Calculated properties

Formula; Space group; Case; Theory; Result
Ag2UO4; #65; -; r2SCAN; "density 7.416 g/cm³; mean distance to the nearest neighbour 2.166 Å; lattice constant a 6.087 Å; lattice constant b 10.98 Å; lattice constant c 3.468 Å; mean distance from the Ag site to its 6 nearest neighbours 2.534 Å"
MnGeTe3; R-3; spins alternating (10-10) planes; rev-vdW-DF2; "density 6.233 g/cm³; mean distance to the nearest neighbour 2.632 Å"
Pd2Ni12CuAg; #65; -; r2SCAN; "density 9.687 g/cm³; mean distance to the nearest neighbour 2.453 Å; lattice constant a 6.961 Å; lattice constant b 10.39 Å; lattice constant c 5.157 Å; mean distance from the Pd site to its 12 nearest neighbours 2.579 Å"
La3Pb7; Cmmm; -; PBEsol; "density 10.40 g/cm³; mean distance to the nearest neighbour 3.270 Å; lattice constant a 4.614 Å; lattice constant b 27.59 Å; lattice constant c 4.682 Å; mean distance from the La site to its 12 nearest neighbours 3.516 Å"
Cs2AgRhCl6; #225; -; HSE06; "density 4.227 g/cm³; mean distance to the nearest neighbour 2.659 Å; lattice constant a 10.27 Å; mean distance from the Cs site to its 12 nearest neighbours 3.637 Å"
Ba2Zn7Cd; P-4m2; -; r2SCAN; "density 6.165 g/cm³; mean distance to the nearest neighbour 2.824 Å; lattice constant a 4.533 Å; mean distance from the Cd site to its 4 nearest neighbours 2.723 Å"
TiMoMgC; #186; -; r2SCAN; "density 5.078 g/cm³; mean distance to the nearest neighbour 2.322 Å; lattice constant a 3.046 Å; lattice constant c 14.66 Å; mean distance from the Mg site to its 12 nearest neighbours 3.057 Å"
MnCr2SnSe6; #146; -; r2SCAN; "density 5.638 g/cm³; mean distance to the nearest neighbour 2.565 Å; lattice constant a 6.583 Å; lattice constant c 17.69 Å; mean distance from the Sn site to its 6 nearest neighbours 2.707 Å"